DFT results

Crystal & Symmetry & System & Method & Result \\
\hline
BaAgSi6 & P4/mmm & - & PET-OMat-S (machine-learned potential) & formation energy 0.09 eV/atom \\
tetragonal K2NaGeOF5 & I4mm, no. 107 & (110) biaxial strain, ε = +2.25% & DFT (r2SCAN) & atomic volume 14.2 Å3/atom \\
rhombohedral ZnH12TeO9 & R3, no. 146 & - & DD-RSH-CAM & theoretical Eg^dir 7.617 eV \\
hexagonal Ti4GaC2Se & P-6m2, no. 187 & - & LDA+U & atomic volume 13.4 Å3/atom \\
orthorhombic Ir2InB & Cmcm, no. 63 & -1% uniaxial deformation along [010] & DFT (r2SCAN) & atomic volume 13.8 Å3/atom \\
orthorhombic Rb2CuPo2 & Ibam, no. 72 & - & r²SCAN-L & electronic DOS in a window of about ±0.2 eV centered on the Fermi energy 0.941 states/eV per atom \\
hexagonal SnNi5 & P-62m, no. 189 & - & DFT-PBEsol & atomic volume 11.7 Å3/atom \\
trigonal La2CCl2 & P-3m1, no. 164 & - & r²SCAN+D3(BJ) & lowest q = 0 optical phonon frequency ν_opt (minus sign if imaginary) -97.57 cm⁻¹ \\